Computed values

clean (111) surface of copper, reaction RuO4 → RuO3* + O* at a full inhibitor layer of 1-octanethiol (bound by OctSH → C8H17S* + ½ H2; 6.1 per nm²), less one molecule per cell,, 1.48 nm² cell by r²SCAN+rVV10 (remark: an unconfirmed saddle; its electronic state is in doubt) => reacting Ru-O distance at the transition state 2.44 Å, reacting Ru-Cu distance at the transition state 3.27 Å, reacting O-Cu distance at the transition state 1.98 Å